DFT results

At the HSE06 level, KCdBi (P4/nmm) shows a theoretical band gap of 0.0 eV.